[r2SCAN molecular dynamics] Si(100)-(2×1) with H-saturated dimers (1 H on each dimer Si), one impact of a neutral 25 eV Xe atom, normal-incidence trajectory, lateral offset 1.92 Å from Si (1.2 Å below top) and 0.14 Å from Si (2.5 Å below top), T = 0 K (remark: not checked against measurements; not converged with the k-mesh; one trajectory, not a mean): relaxed depth of the retained Xe under the host's uppermost atom, negative when above = 2.7 angstrom, distance from the Xe that stays to the nearest Si atom (after relaxing) = 2.65 Å, broken-bond count in the slab among the atoms that remain, after relaxation = 5, number of new slab bonds among the atoms that stay, after relaxing = 6